DFT results

Task: estimate the PET-MAD-S 1.6+D3(BJ) (machine-learned potential) result for Y2ScInN4 (space group R3m) (+1.2% biaxial strain in the (11-20) plane).
Answer: cell volume per atom 13.4 Å³ per atom

Task: estimate the r²SCAN result for ordered NaTa0.5Nb0.5O3 (space group P4/mmm) (remark: doubtful: it includes the strain energy of another functional's geometry).
Answer: E_f -2.80 eV/atom

Q: What does PET-OMat-S (machine-learned potential) give for FeNa2O4 (space group Cmcm) (-2.4% biaxial strain in (001), no Poisson relaxation) (remark: without LO-TO splitting)?
A: The highest-frequency Γ mode without LO–TO splitting is 873 1/cm.

Q: What does SevenNet-0 (machine-learned potential) give for AsBrCu2 (space group P3m1) (+1.5% uniaxial strain parallel to [11-20])?
A: The cell volume per atom is 20.6 Å³ per atom.